## Cu3O16P4Sr3 [#14]
r2SCAN shifted to the HSE06 gap results
refractive index at 589 nm for light polarized at 13° to a: 1.65
n (E ∥ b, λ = 589 nm): 1.71
index of refraction at 589 nm for light polarized 17° from the c-axis: 1.74

## AgPu2Se6Tl3 [#12]
r2SCAN+rVV10 shifted to the HSE06 gap results
n (E ∥ b, λ = 589 nm): 2.71
refractive index n at 589 nm for polarisation normal to (100): 2.76
refractive index nc at 589 nm: 3.23

## Br4CoNaRb [#11]
r2SCAN+U+rVV10 shifted to the HSE06 gap results
n (E ∥ b, λ = 589 nm): 1.75
index of refraction at 589 nm for light polarized 28° from the c-axis: 1.76
refractive index at 589 nm for light polarized at 46° to a: 1.76

## K2O12SnTe3 [#166]
r2SCAN shifted to the HSE06 gap results
index of refraction at 589 nm for light polarized perpendicular to the c-axis: 1.82
refractive index nc at 589 nm: 1.85

## Ag3F7Ru [#8]
r2SCAN shifted to the HSE06 gap results
refractive index at 589 nm for light polarized at 29° to a: 1.97
n (E ∥ b, λ = 589 nm): 1.97
index of refraction at 589 nm for light polarized 60° from the c-axis: 2.10

## Pb2As2O7 [C2/m]
r2SCAN shifted to the HSE06 gap results
refractive index at 589 nm nearly normal to the ab plane: 1.95
n (E ∥ b, λ = 589 nm): 2.01
refractive index at 589 nm for light polarized at 8° to a: 2.02
observed: Pb2As2O7 (P-1): refractive index = 2.03 (at 589 nm)

## Ac2KNpO8 [#10]
r2SCAN shifted to the HSE06 gap results
refractive index at 589 nm for light polarized at 20° to a: 2.11
n (E ∥ b, λ = 589 nm): 2.13
index of refraction at 589 nm for light polarized 27° from the c-axis: 2.16

## ClF6K3 [#14]
r2SCAN shifted to the HSE06 gap results
index of refraction at 589 nm for light polarized 36° from the c-axis: 1.37
n (E ∥ b, λ = 589 nm): 1.60
refractive index at 589 nm for light polarized at 50° to a: 1.61

## Ca3O8V2 [#12]
r2SCAN shifted to the HSE06 gap results
refractive index at 589 nm for light polarized at 13° to a: 1.98
n (E ∥ b, λ = 589 nm): 2.03
index of refraction at 589 nm for light polarized 12° from the c-axis: 2.05
observed: Ca3O8V2 (II, trigonal, R3c): refractive index = 1.9016 (at 546.07 nm, in the basal plane, 295 K)

## LiNiO2 [#14]
r2SCAN+U shifted to the HSE06 gap results
refractive index at 589 nm for light polarized at 29° to a: 2.49
RI at 589 nm (vibration direction 11° from b): 2.67
index of refraction at 589 nm for light polarized 9° from the c-axis: 2.90

## F6K2PdRb [#14]
r2SCAN shifted to the HSE06 gap results
index of refraction at 589 nm for light polarized 56° from the c-axis: 1.51
refractive index at 589 nm for light polarized at 25° to a: 1.53
n (E ∥ b, λ = 589 nm): 1.54

## Cl8Li5Sc [#65]
r2SCAN shifted to the HSE06 gap results
index of refraction along a at a wavelength of 589 nm: 1.75
n (E ∥ b, λ = 589 nm): 1.74
refractive index nc at 589 nm: 1.76